According to MACE-MPA-0 (machine-learned potential), Yb4S3O in Pm-3m (remark: doubtful: the cell and its end members may not have kept one structure) has an E_mix (ref. YbO and YbS, both Fm-3m) of 256.7 meV per atom. At the GGA-PBEsol level, Yb2SO in No. 123 (remark: doubtful: it includes the strain energy of another functional's geometry) shows an E_mix (ref. YbO and YbS, both Fm-3m) of 214.1 meV per atom.